| compound | symmetry | system | theory | remark | result |
|---|---|---|---|---|---|
| aluminum nitride | P6₃mc, No. 186 | cleavage fracture on a (101̄0) plane decorated with Ge_Al substitutional defects, wurtzite structure, 1.62 Ge per nm² or 1 per 4 primitive cells of the plane, neutral cell, cut between atomic planes 1.79 Å apart, with Al and N outermost on both sides | r²SCAN+rVV10 on r²SCAN geometries | not checked against measurements; may depend on the slab's thickness | change in relaxed ideal work of fracture per Ge atom (energy at the new surface minus that in the bulk, negative if embrittling) -2.93 eV; relative shift of the relaxed separation work from the pure-crystal value -14.5 %; relaxed work of separation W_sep (both surfaces combined) 4.48 J m-2 |
| copper | Fm3̄m, No. 225 | cleavage fracture on a (100) plane decorated with Ge_Cu substitutional defects, 3.92 Ge per nm² or 1 per 4 primitive cells of the plane, neutral cell, cut between atomic planes 1.79 Å apart | r²SCAN | this method missed its lab check | change in relaxed ideal work of fracture per Ge atom (energy at the new surface minus that in the bulk, negative if embrittling) -0.77 eV; relative shift of the relaxed separation work from the pure-crystal value -13.8 % |